{"formula": "BaPdCuGa2", "sg": "Cmme", "case": "Ni substituting for Pd, 1 in 6", "xc": "r2SCAN", "mean density of states in a window of roughly ±0.4 eV centred on E_F [states/eV per atom]": 0.484}